Computed values

| crystal | space group | method | E$_f$ [eV per atom] |
|---|---|---|---|
| tetragonal Zr$_2$CrB$_2$ | P4/mbm, No. 127 | r²SCAN | -0.53 |
| Li3BaHoO4 | Pnma | r²SCAN | -2.65 |
| Nb8Si | C2/m | r²SCAN | -0.18 |
| monoclinic Cu$_3$SnO$_5$ | P2$_1$, No. 4 | r2SCAN+rVV10 | -1.15 |
| hexagonal FeCo$_3$Ni$_2$ | P$\bar{6}$2m, No. 189 | r²SCAN | -0.01 |
| triclinic CaPd$_2$O$_2$(SeO$_4$) | P$\bar{1}$, No. 2 | r²SCAN | -1.27 |
| Sr3Co2O5Br2 | Cmce | HSE06+D3 | -2.22 |
| orthorhombic CuV$_6$O$_{15}$ | Fmm2, No. 42 | r²SCAN | -2.35 |
| hexagonal Co$_2$NiIr$_3$ | P$\bar{6}$2m, No. 189 | r²SCAN | 0.01 |
| NiCu2GeP4 | I4/mmm | r2SCAN+rVV10 | 0.11 |
| orthorhombic Mg$_3$Fe$_4$Pd$_6$ZnAl$_6$ | Pmmm, No. 47 | r²SCAN | -0.54 |
| trigonal PdB$_3$ | P$\bar{3}$, No. 147 | r²SCAN | -0.01 |
| monoclinic Cr$_7$Ge | C2/m, No. 12 | r²SCAN | 0.02 |
| In2Cr2O7 | C2/m | r2SCAN+U | -1.93 |
| rhombohedral Cs$_4$BaI$_6$ | R$\bar{3}$c, No. 167 | r²SCAN | -1.87 |
| W3SiN5 | R3m | r²SCAN | -0.59 |
| hexagonal Cu$_2$HfO$_3$ | P$\bar{6}$2m, No. 189 | r²SCAN | -2.05 |
| triclinic ZrNbMoS$_5$ | P1, No. 1 | r2SCAN+rVV10 | -1.38 |
| cubic HfZrFe$_4$ | F$\bar{4}$3m, No. 216 | r²SCAN | -0.23 |
| tetragonal Li$_4$Cu$_9$AlAs$_2$Cl$_2$ | P4mm, No. 99 | r²SCAN | -0.63 |
| monoclinic SrSnNbN$_3$ | P2$_1$/c, No. 14 | r2SCAN+rVV10 | -0.95 |
| orthorhombic Cu$_5$GaO$_3$S | Cmc2$_1$, No. 36 | r2SCAN+rVV10 | -0.71 |
| tetragonal MnPdZn | P4/mmm, No. 123 | r²SCAN | -0.38 |
| monoclinic RhVOF$_4$ | Pc, No. 7 | r2SCAN+U | -2.35 |